Simulation summary

We ran PBEsol on rescaled r2SCAN geometries on S trapped at a vacancy of Mo in MoN (space group Pnma) (remark: not checked against measurements; the small cell strains the interstitial, raising its energy) and found that its log₁₀ c_v for 50% S trapping at 100 °C (c_v in vacancies per host atom) is -19.1, its log₁₀ c_v for 50% S trapping at 400 °C (c_v in vacancies per host atom) is -10.8 and its log₁₀ c_v for 50% S trapping at 800 °C (c_v in vacancies per host atom) is -6.9.